First-principles data

H-decorated O vacancy near the interface of amorphous HfO2 on amorphous InGaZn4O7, in the amorphous HfO2, 0.2 Å away from interface 1
functional: HSE06
remark: one site in one model; the defect moves or rebonds away from this site; a lower structure may be missing; the passivant doesn't stay bonded at the defect; includes a wider rearrangement of the stack; not checked against measurements
EB, positive when bound, relative to interstitial H 4.7 Å deep in amorphous HfO2, EF = E_VBM of amorphous InGaZn4O7: -1.13 eV
Eb (positive if bound) vs. interstitial H 4.7 Å into amorphous HfO2, EF at mid-gap of amorphous InGaZn4O7: -1.13 eV
hydrogen binding energy with respect to interstitial H 4.7 Å into amorphous HfO2 (positive = bound), Fermi level at the conduction-band minimum of amorphous InGaZn4O7: -1.13 eV